First-principles data

At the r2SCAN+rVV10 with HSE06 band edges level, face-centered cubic Au (110) on top of rhombohedral KHoS2 (10-14) (remark: this method failed a lab check: a barrier's change between two metals on one substrate; 4f levels left out) shows an electron barrier height of 1.10 eV and a hole barrier height of 2.08 eV. At the r2SCAN+rVV10 with HSE06 band edges level, hexagonal AuSn (10-10) on top of rock-salt NiO (100) (remark: this method failed a lab check: a barrier's change between two metals on one substrate) shows an electron barrier height of 2.49 eV and a hole barrier height of 2.14 eV. According to r2SCAN+rVV10 with HSE06 band edges, orthorhombic V3B4 (001) on top of rhombohedral NaYS2 (0001) (remark: this method failed a lab check: a barrier's change between two metals on one substrate) has an electron barrier height of 0.572 eV and a hole barrier height of 2.61 eV. At the r2SCAN+rVV10 with HSE06 band edges level, face-centered cubic Pt (100) on top of cubic BaSnO3 (100) (remark: this method failed a lab check: a barrier's change between two metals on one substrate) shows an electron barrier height of 0.580 eV and a hole barrier height of 2.00 eV. At the r2SCAN+rVV10 with HSE06 band edges level, cubic Cu3Au (100) on top of NaCl-type HoN (100) (remark: this method failed a lab check: a barrier's change between two metals on one substrate; 4f levels left out) shows an electron barrier height of -0.168 eV and a hole barrier height of 0.998 eV. At the r2SCAN+rVV10 with HSE06 band edges level, cubic ThN (100) on top of cubic MgS (100), fit 2 (remark: this method failed a lab check: a barrier's change between two metals on one substrate) shows an electron barrier height of 0.595 eV and a hole barrier height of 3.24 eV. According to r2SCAN+rVV10 with HSE06 band edges, face-centered cubic Rh (100) on top of rhombohedral NaYS2 (10-14), fit 3 (remark: this method failed a lab check: a barrier's change between two metals on one substrate) has an electron barrier height of 0.601 eV and a hole barrier height of 2.58 eV. At the r2SCAN+rVV10 with HSE06 band edges level, Fm-3m ScSe(100) on Pnma GdGaO3(001) (remark: this method failed a lab check: a barrier's change between two metals on one substrate; 4f levels left out) shows an electron barrier height of 1.73 eV and a hole barrier height of 4.10 eV.